Computed values

A neutral vacancy on the antimony sublattice (next to 3 S and 3 Se) in S$_3$Sb$_4$Se$_3$ in No. 11 (40-atom cell, from the pure elements) was studied in DFT-LDA (remark: doubtful: it includes the strain energy of another functional's geometry), where its E$_{form}$ equals 3.09 eV.

Within HSE, a neutral vacancy on the arsenic sublattice in AsP$_2$Rb$_2$ in No. 69 (30-atom cell, from the pure elements) is found to have an E$_{form}$ of 1.73 eV.

Neutral sulfur on the tellurium site (next to 1 Cd and 3 Zn) in CdSTe$_3$Zn$_3$ in No. 25 (32-atom cell, from the pure elements) was studied in GGA-PBEsol, where its E$_{form}$ equals -0.62 eV.

A neutral vacancy on the titanium sublattice (site 2 of 3) in NbRu$_6$Ti$_5$ in No. 71 (24-atom cell, from the pure elements) was studied in r²SCAN, where its E$_{form}$ equals 3.44 eV.

Within r²SCAN, a neutral Al vacancy (next to 8 Ag and 4 Al) in Ag5Al3 in Cm (32-atom cell, Ag-rich) is found to have an E$_{form}$ of 0.59 eV.

Within r²SCAN, neutral titanium on the ruthenium site (next to 6 Ru, 4 Sc and 4 Ti) in Ru$_3$ScTi$_2$ in No. 123 (54-atom cell, from the pure elements) is found to have an E$_{form}$ of 2.15 eV.

A neutral Fe-on-Co antisite in FeCo2S4 in I41/amd (28-atom cell, from the pure elements) was studied in r2SCAN+rVV10, where its E$_{form}$ equals 0.55 eV.

Within MS1, a neutral native palladium interstitial in Pd$_2$SiY in No. 194 (32-atom cell, from the pure elements) (remark: doubtful: it includes the strain energy of another functional's geometry) is found to have an E$_{form}$ of -0.30 eV.